DFT results

fluorinated m-HfO2(-111) at a coverage of 18.3 F atoms nm⁻², surface Hf atom (bonded to 3 O and 4 F, and to O of the adsorbate; 2.1 Å below the adsorbate-free surface's top heavy atom) beside intact adsorbed HCOOH, θ = 0.76 nm⁻² by r2SCAN on r2SCAN+rVV10 geometries (remark: the surface is metastable, as it has a lower form; a bond of the surface opens) => atoms-in-molecules (AIM) charge on Hf in the ground state 2.74 e, q_Bader(Hf) with the core hole (hole charge included) 2.92 e